N₂O(ads) → N₂(ads) + O(ads) on Mo(110) at a CO precoverage of 10.7 nm⁻², 1.12 nm² cell; harmonic transition-state theory on optB88-vdW//rev-vdW-DF2 (remark: the same calculation in rev-vdW-DF2 missed its lab check on clean surfaces' barriers; the layer rearranges into a higher form than its reference, and a lower one may exist); 300 °C reverse rate constant per site at unit coverages, log10(k/s⁻¹): -10.1
SiH₃Cl* → SiH₂Cl* + H* on a NiSi(111) slab (Ni/Si-terminated) with a preadsorbed Cp coverage of 1.9 nm⁻², 1.54 nm² cell; harmonic transition-state theory on RPBE//rev-vdW-DF2 (remark: the surface itself rearranges); 300 °C reverse rate constant per site at unit coverages, log10(k/s⁻¹): -0.8; base-10 logarithm of the reaction probability per incident gas molecule at 300 °C, if not blocked by the layer: -6.9
the reaction NH3* → NH2* + H* on Rh(111) precovered with 11.9 F per nm², 1.01 nm² cell; harmonic transition-state theory on r²SCAN+rVV10//rev-vdW-DF2 (remark: the same calculation in rev-vdW-DF2 missed its lab check on clean surfaces' barriers; the layer rearranges into a higher form than its reference, and a lower one may exist; the slab's lower magnetic state isn't used); 300 °C reverse rate constant per site at unit coverages, log10(k/s⁻¹): 8.8
the reaction Ir(cyclo[CCHCHCHCH])(cod)* → Ir(cod)* + cyclo[CCHCHCHCH]* on Ir(100), cod: 1,5-cyclooctadiene; harmonic transition-state theory on rev-vdW-DF2 (remark: this method missed its lab check on barriers; only an estimate, as no saddle converged); 300 °C reverse rate constant per site at unit coverages, log10(k/s⁻¹): 11.8
reaction Ru(acac)2(CO)2* + H* → Ru(acac)(CO)2* + Hacac* on Ru(0001), Hacac: acetylacetone (enol), acac: acetylacetonate; harmonic transition-state theory on optB88-vdW//rev-vdW-DF2 (remark: the same calculation in rev-vdW-DF2 missed its lab check on barriers; a ligand is bound by another atom than usual; a lower path, on which other bonds change too, may exist; an H atom lies under the surface at this top, so a lower path may exist; only an estimate, as no saddle converged); 300 °C reverse rate constant per site at unit coverages, log10(k/s⁻¹): -2.0
elimination of one N(CH₃)₂ ligand from surface-bound Al(N(CH₃)₂)2(cyclopentadienyl), leaving Al(N(CH₃)₂)(cyclopentadienyl)* and N(CH₃)₂* on the Al-terminated (10-11) face of Ni₂Al₃; harmonic transition-state theory on RPBE//rev-vdW-DF2; 300 °C reverse rate constant per site at unit coverages, log10(k/s⁻¹): 0.9; log10 of the reaction probability per gas-surface collision at 300 °C: -4.6
reaction Ni(tmeda)(C2H4)Cl* → Ni(tmeda)Cl* + C2H4* on Al-terminated NiAl(100), tmeda: tetramethylethylenediamine; harmonic transition-state theory on RPBE//rev-vdW-DF2 (remark: an earlier saddle may be higher; further bonds break past the saddle); 300 °C reverse rate constant per site at unit coverages, log10(k/s⁻¹): -3.4